formula, symmetry, method, mean atomic volume [Å3/atom]
CoMnNi6, "P4/mmm, No. 123", GGA-PBEsol, 10.6
Ge4Si, "R-3m, No. 166", PET-OMat-S (machine-learned potential), 23.1